r²SCAN+rVV10 run on BaCeCuS₂Te (space group Cmcm, No. 63) finished: quadrupole coupling size (Cu) = 10.6 MHz, highest NQR line (Cu) = 6.00 MHz, field gradient Vzz (Te) = -11.8 ×10²¹ V/m², field gradient's asymmetry (Te) = 0.31, field gradient Vzz (S) = 4.95 ×10²¹ V/m², field gradient's asymmetry (S) = 0.14
DFT-r2SCAN run on AuTiS2 (space group P63/mmc) finished: hole mass (in the ab plane) = 0.48 m_e
DFT-r2SCAN run on Co₈W (space group I4/mmm, No. 139) finished: electrons per atom (filled shells, W 5d) = 5.2, band centre from the Fermi level (filled shells, W 5d) = -3.68 eV, electrons per atom (filled shells, Co 3d) = 7.8, band centre from the Fermi level (filled shells, Co 3d) = -2.90 eV
DFT-r2SCAN run on NiSi₃Y (space group Cmmm, No. 65) finished: mean Bader charge (Y) = 1.66 e, mean Bader charge (Ni) = -1.01 e, mean Bader charge (Si) = -0.22 e